Simulation summary

According to optB88-vdW, substitutional Sb on the Si site (10-fold site) in pentatantalum trisilicide (space group Fmmm, #69) (1 in 12) (remark: doubtful: it includes the strain energy of another functional's geometry) has a substitution energy E_sub of 2.07 eV.